Calculated properties

1. yttrium oxybromide (space group R3̄m): MS-B86bl electron effective mass 1.21 electron masses
2. Sc2RePt3Si4 (space group P-4m2), on the lattice of Y2RePt3Si4: GGA-PBEsol mean distance to the nearest neighbour 2.551 Å, mean distance from the Sc site to its 16 nearest neighbours 3.187 Å
3. strontium zirconium oxide (Sr₂Zr₃O₈) (space group C2/m), at 4 GPa: RS-DDH theoretical smallest direct gap 6.739 eV
4. Ag₂CuAl₆ intermetallic (space group Immm): MACE-MPA-0 (machine-learned potential) shear modulus (Hill average) 29.37 GPa, Young's modulus (Hill average) 78.79 GPa, Poisson's ratio (Hill average) 0.341, longitudinal speed of sound in a polycrystal 5.204 km/s, transverse speed of sound in a polycrystal 2.554 km/s, elastic Debye temperature 325.4 K
5. aluminum gallium phosphide (Al₄GaP₅) (space group I4̄), on the lattice of Al4GaAs5: mBJ (remark: doubtful) electron effective mass 0.42 electron masses
6. lithium indium nickel fluoride (Li₂InNiF₈) (space group Cmmm), at 6 GPa: GGA-PBEsol largest spin moment on one atom 0.788 μB
7. vanadium molybdenum sulfide (V₂MoS₈) (space group Cmm2): OFR2 density of states within about 0.4 eV of the Fermi level 0.363 states/eV per atom
8. Na₂HCl (space group P4/mmm): SCAN volume 19.0 Å³ per atom
9. Ta5WRu6 (space group Immm): r2SCAN meta-GGA density 15.05 g/cm³, mean distance to the nearest neighbour 2.644 Å, lattice constant a 4.290 Å, lattice constant b 6.931 Å, lattice constant c 12.57 Å, mean distance from the Ru site to its 8 nearest neighbours 2.752 Å
10. Co5Ni (space group Cmmm), +0.8% uniaxial strain along [100]: GGA-PBEsol volume 10.4 Å³ per atom
11. Ru3PtNiAl5 (space group P4mm): r2SCAN meta-GGA elastic constant C33 366.5 GPa, elastic constant C44 113.0 GPa, Poisson's ratio (Hill average) 0.281, longitudinal speed of sound in a polycrystal 6.323 km/s, transverse speed of sound in a polycrystal 3.491 km/s, elastic Debye temperature 490.4 K
12. GaAl₅SbAs₅ (space group Pmm2): r2SCAN meta-GGA electron effective mass 0.30 electron masses
13. Zr3NbMn4 (space group Pmmm): MACE-MPA-0 (machine-learned potential) lowest optical phonon at the zone centre (negative if imaginary) 76.86 cm⁻¹
14. barium aluminum zirconium oxide (BaAl₂ZrO₆) (space group P2₁/c): mBJ hole mass (harmonic mean over directions) 1.803 m_e
15. Ir₅Au intermetallic (space group Cmmm): SevenNet-l3i5 (machine-learned potential) bulk modulus 259 GPa
16. Ta2WGe2 (space group P4/mbm): GGA-PBEsol volume 15.8 Å³ per atom